DFT results

With r²SCAN+rVV10, we obtain for the band of the O-H stretch of hydrogen-bonded OH bonded to Hf and Si (one mode per cell) at the reacting site before the step O-HfCl3* + N2H4 → O-HfCl2(NHNH2)* + HCl (earlier: HfCl4 binds at O-H and loses Cl as HCl) on hydroxylated (101) face of α-cristobalite SiO2 with 4.9 OH nm⁻² present as single silanols (1.6 nm² surface cell) (remark: not checked against measurements) an IIR per cell (E ⊥ surface) of 0.1 km/mol.
With r²SCAN+rVV10, we obtain for the band of the symmetric B-H stretch of BH2 bonded to Si (one mode per cell) at the reacting site after the step BH3(g) → BH2* + H* (at two bonded surface atoms (bare Si and bare Si)) on otherwise H-covered Si(110) (1.3 nm² cell) (remark: not checked against measurements; this method's intensities are noisy on Si and Ge, and weak ones by twofold or more; the product may have lower forms) an IIR per cell (E ⊥ surface) of 35 km/mol.